Calculated properties

Crystal, Symmetry, Case, Theory, Remark, Result, observed
tetragonal zircon BiVO4, "I4_1/amd, no. 141", "biaxial ε∥ = +0.8%, (100) plane", HSE06+BSE, -, binding energy Eb of the lowest-energy direct exciton 0.537 eV; lowest dipole-allowed exciton energy 3.405 eV; BSE refractive index at 589 nm 2.446, "unstrained BiVO4 (phase not stated): refractive index = 2.45 (at 670 nm, mean index)"
C8H4N2, "P2_1/c, no. 14", pressure: 2 GPa, HSE06+BSE, -, binding energy Eb of the lowest-energy direct exciton 0.834 eV; lowest dipole-allowed exciton energy 3.158 eV; BSE refractive index at 589 nm 2.045, -
H8P2ClF, "F-43m, no. 216", -, HSE06+BSE, -, binding energy Eb of the lowest-energy direct exciton 1.100 eV; lowest dipole-allowed exciton energy 5.243 eV; BSE refractive index at 589 nm 1.881, -
GeH2I2, "C2/m, no. 12", -, HSE06+BSE, -, binding energy Eb of the lowest-energy direct exciton 0.446 eV; lowest dipole-allowed exciton energy 2.684 eV; BSE refractive index at 589 nm 3.112, -
CSe2, "P4_2/mnm, no. 136", pressure: 1 GPa, HSE06+BSE, -, binding energy Eb of the lowest-energy direct exciton 1.268 eV; lowest dipole-allowed exciton energy 1.680 eV, -
Mg2ZrTiO6, "R3, no. 146", -, HSE06+BSE, -, binding energy Eb of the lowest-energy direct exciton 1.069 eV; lowest dipole-allowed exciton energy 4.442 eV; photon energy at which the absorption coefficient reaches 10 μm⁻¹ 4.467 eV; power reflection coefficient at 589 nm 14.21 %; real part of the complex refractive index at 589 nm 2.210, -
LaAlB2O6, R-3, -, HSE06+BSE, doubtful, binding energy Eb of the lowest-energy direct exciton 1.415 eV; lowest dipole-allowed exciton energy 6.328 eV; BSE refractive index at 589 nm 1.812, -
BiN2F5, Immm, +3% biaxial strain in the (100) plane, G0W0+BSE, -, binding energy Eb of the lowest-energy direct exciton 3.815 eV; lowest dipole-allowed exciton energy 3.684 eV; BSE refractive index at 589 nm 1.433, -
Ba2MgF6, "I4/mmm, no. 139", under +2.25% shear between [001] and [100], HSE06+BSE, -, binding energy Eb of the lowest-energy direct exciton 1.308 eV; BSE refractive index at 589 nm 1.621, -
ZnTlN3O6, "R3, no. 146", at the lattice parameters of CdTlN3O6, HSE06+BSE, -, binding energy Eb of the lowest-energy direct exciton 2.588 eV; lowest dipole-allowed exciton energy 3.199 eV, -
Ba3Ti2O7, "Imm2, no. 44", "biaxial ε∥ = -3%, (010) plane", HSE06+BSE, -, binding energy Eb of the lowest-energy direct exciton 0.455 eV; lowest dipole-allowed exciton energy 3.053 eV; BSE refractive index at 589 nm 2.366, -
Sc3SbIn2F14, "Imm2, no. 44", pressure: 5 GPa, HSE06+BSE, -, binding energy Eb of the lowest-energy direct exciton 1.024 eV; lowest dipole-allowed exciton energy 4.117 eV; BSE refractive index at 589 nm 1.915, -